Calculations on an O atom (bonded to 2 In and 1 Ga; 2.54 Å from the defect) at an O vacancy holding one H (charge +1; as H on metal; the missing O was bonded to 1 In and 2 Ga; nearest metals In at 1.6 Å, Ga at 1.9 Å, Ga at 3.2 Å, In at 3.2 Å and Ga at 3.3 Å) in amorphous In-Ga oxide (In:Ga = 2:1) with HSE06 on r2SCAN geometries (remark: such values missed their lab check; a learned potential made the glass; includes a lasting rearrangement of the glass) yield a ¹⁷O quadrupole coupling C_Q (eQV_zz/h) of 5.73 MHz.
Calculations on an O atom (bonded to 2 In and 2 Zn; 3.86 Å from the defect) at interstitial H (charge +1; as a hydroxyl; nearest metals Zn at 2.3 Å, Zn at 2.3 Å, Zn at 2.6 Å, In at 2.6 Å and In at 2.8 Å) in amorphous indium zinc oxide with an atomic In:Zn ratio of 1:1 with HSE06 on r2SCAN geometries (remark: such values missed their lab check; a learned potential made the glass) yield a ¹⁷O quadrupole coupling C_Q (eQV_zz/h) of -2.03 MHz.
With LAK on r2SCAN geometries, we obtain for an O atom (bonded to 2 In, 1 Ga and 1 Zn; 3.84 Å from the defect) at an O vacancy holding one H (charge -1; as H on metal; the missing O was bonded to 1 In and 3 Zn; nearest metals Zn at 1.7 Å, Zn at 1.9 Å, In at 2.0 Å, Zn at 2.1 Å and Zn at 3.3 Å) in amorphous mixed oxide of indium, gallium and zinc in the atomic proportions 3:1:2 (remark: such values missed their lab check; a learned potential made the glass; it may ionize in a larger cell; metals trap two of the electrons, and in HSE06 such forms are almost never as stable as charge +1) a ¹⁷O quadrupole coupling C_Q (eQV_zz/h) of 2.70 MHz.
With HSE06 on r2SCAN geometries, we obtain for an O atom (bonded to 3 Ga; 2.54 Å from the defect) at an O vacancy (charge +2; the missing O was bonded to 3 Ga; nearest metals Ga at 1.4 Å, Ga at 2.0 Å, Ga at 2.3 Å, Ga at 2.7 Å and Ga at 3.3 Å) in amorphous Ga2O3 (remark: such values missed their lab check; a learned potential made the glass; the sign means little, as η is near 1) a ¹⁷O quadrupole coupling C_Q (eQV_zz/h) of 5.28 MHz.
With HSE06 on r2SCAN geometries, we obtain for an O atom (bonded to 1 Ga and 2 Zn; 3.71 Å from the defect) at interstitial H (charge -1; as a hydroxyl; nearest metals Ga at 2.4 Å, Zn at 2.7 Å, Ga at 2.8 Å, Ga at 3.0 Å and Ga at 3.0 Å) in amorphous gallium zinc oxide with an atomic Ga:Zn ratio of 2:1 (remark: such values missed their lab check; a learned potential made the glass; metals trap two of the electrons) a ¹⁷O quadrupole coupling C_Q (eQV_zz/h) of 3.99 MHz.
Calculations on an O atom (bonded to 1 In and 2 Ga; 2.48 Å from the defect) at an O vacancy holding one H (charge -1; as H on metal; the missing O was bonded to 3 In and 1 Ga; nearest metals In at 1.9 Å, In at 2.0 Å, Ga at 2.1 Å, In at 2.7 Å and Ga at 3.7 Å) in amorphous indium gallium oxide with an atomic In:Ga ratio of 3:1 with HSE06 on r2SCAN geometries (remark: such values missed their lab check; a learned potential made the glass; it may ionize in a larger cell; metals trap two of the electrons, and in HSE06 such forms are almost never as stable as charge +1) yield a ¹⁷O quadrupole coupling C_Q (eQV_zz/h) of 5.39 MHz.
Calculations on an O atom (bonded to 4 In; 2.94 Å from the defect) at an O vacancy with one H 3.1 Å away (charge -1; as H on metal; the missing O was bonded to 4 In; the metals nearest to the vacant site are In at 1.7 Å, In at 1.9 Å, In at 2.2 Å, In at 3.1 Å and In at 3.7 Å) in amorphous mixed oxide of indium, gallium and zinc in the atomic proportions 10:1:1 with HSE06 on r2SCAN geometries (remark: such values missed their lab check; a learned potential made the glass; it may ionize in a larger cell; metals trap two of the electrons, and in HSE06 such forms are almost never as stable as charge +1) yield a ¹⁷O quadrupole coupling C_Q (eQV_zz/h) of -2.94 MHz.
Calculations on an O atom (bonded to 2 In and 2 Zn; 3.28 Å from the defect) at an O vacancy with one H 2.5 Å away (charge -1; as H on metal; the missing O was bonded to 1 In and 3 Zn; the metals nearest to the vacant site are Zn at 1.5 Å, Zn at 1.7 Å, In at 2.1 Å, Zn at 2.1 Å and Zn at 3.1 Å) in amorphous indium zinc oxide with an atomic In:Zn ratio of 1:3 with LAK on r2SCAN geometries (remark: such values missed their lab check; a learned potential made the glass; it may ionize in a larger cell; metals trap two of the electrons, and in HSE06 such forms are almost never as stable as charge +1) yield a ¹⁷O quadrupole coupling C_Q (eQV_zz/h) of -2.96 MHz.
With LAK on r2SCAN geometries, we obtain for an O atom (bonded to 3 In at 2.04 to 2.11 Å) (the lower in coupling of 2 such) in amorphous In2O3 (defect-free, quenched sample 7) (remark: such values missed their lab check; a learned potential made the glass) a ¹⁷O quadrupole coupling C_Q (eQV_zz/h) of 4.60 MHz.
Calculations on an O atom (bonded to 1 Ga and 3 Zn; to 1 Ga and 2 Zn without the defect; 3.00 Å from the defect) at an O vacancy holding two H (charge 0; as two H on metals; the missing O was bonded to 4 Zn; nearest metals Zn at 1.6 Å, Zn at 2.1 Å, Zn at 2.1 Å, Zn at 2.7 Å and Zn at 3.5 Å) in amorphous gallium zinc oxide with an atomic Ga:Zn ratio of 1:5 with DFT-r2SCAN (remark: such values missed their lab check; a learned potential made the glass; includes a lasting rearrangement of the glass; the sign means little, as η is near 1) yield a ¹⁷O quadrupole coupling C_Q (eQV_zz/h) of 2.64 MHz and a η (EFG) of 0.94.
Calculations on an O atom (bonded to 2 In and 2 Zn at 2.11 to 2.21 Å) in amorphous mixed oxide of indium, gallium and zinc in the atomic proportions 5:1:3 (pristine, quenched model 5) with LAK on r2SCAN geometries (remark: such values missed their lab check; a learned potential made the glass) yield a ¹⁷O quadrupole coupling C_Q (eQV_zz/h) of 3.65 MHz.
With DFT-r2SCAN, we obtain for an O atom (bonded to 1 Ga and 2 Zn; to 2 Ga and 1 Zn without the defect; 3.64 Å from the defect) at interstitial H (charge +1; as a hydroxyl; nearest metals Ga at 2.4 Å, Zn at 2.5 Å, Ga at 3.0 Å, Ga at 3.1 Å and Ga at 3.2 Å) in amorphous gallium zinc oxide with an atomic Ga:Zn ratio of 5:1 (remark: such values missed their lab check; a learned potential made the glass) a ¹⁷O quadrupole coupling C_Q (eQV_zz/h) of 4.56 MHz and a η (EFG) of 0.70.
With HSE06 on r2SCAN geometries, we obtain for an O atom (bonded to 3 In and 1 Ga; 2.96 Å from the defect) at an O vacancy holding two H (charge +2; as one H on metal and a hydroxyl; the missing O was bonded to 3 In and 1 Ga; nearest metals In at 2.1 Å, In at 2.2 Å, Ga at 2.4 Å, In at 2.4 Å and Ga at 3.7 Å) in amorphous In-Ga-Zn oxide (In:Ga:Zn = 3:2:1) (remark: such values missed their lab check; a learned potential made the glass) a ¹⁷O quadrupole coupling C_Q (eQV_zz/h) of -1.33 MHz.
Calculations on an O atom (bonded to 1 In, 1 Ga and 1 Zn at 1.81 to 2.11 Å) in amorphous In-Ga-Zn oxide (In:Ga:Zn = 1:3:6) (defect-free, quenched sample 6) with r2SCAN with semicore states (remark: such values missed their lab check; a learned potential made the glass) yield a ¹⁷O quadrupole coupling C_Q (eQV_zz/h) of 4.50 MHz.
Calculations on an O atom (bonded to 2 In and 2 Zn; 3.33 Å from the defect) at interstitial H (charge +1; as a hydroxyl; nearest metals In at 2.6 Å, In at 2.6 Å, In at 2.6 Å, In at 2.8 Å and Zn at 2.8 Å) in amorphous indium zinc oxide with an atomic In:Zn ratio of 5:1 with LAK on r2SCAN geometries (remark: such values missed their lab check; a learned potential made the glass; includes a lasting rearrangement of the glass) yield a ¹⁷O quadrupole coupling C_Q (eQV_zz/h) of 2.31 MHz.
Calculations on an O atom (bonded to 1 In and 3 Ga at 1.89 to 2.20 Å) in amorphous In-Ga oxide (In:Ga = 1:5) (defect-free, quenched sample 4) with r2SCAN with semicore states (remark: such values missed their lab check; a learned potential made the glass) yield a ¹⁷O quadrupole coupling C_Q (eQV_zz/h) of 3.60 MHz.